Computed values

| Formula | Symmetry | System | Theory | Remark | Minimum principal component of the elastic dipole tensor for q = 0 (positive = expansive) [eV] | Middle principal value of the elastic dipole tensor P<sub>ij</sub> at q = 0 (positive = expands the crystal) [eV] | Largest principal value of the elastic dipole tensor in charge state 0 (positive for lattice expansion) [eV] |
|---|---|---|---|---|---|---|---|
| CuAu-I ordered In<sub>0.5</sub>Ga<sub>0.5</sub>As | #115 | arsenic–gallium divacancy (V<sub>As</sub>–V<sub>Ga</sub>), an ordered alloy, in its lowest form at each charge | DD-r2SCAN | not checked against measurements | -1.4 | -0.2 | 4.3 |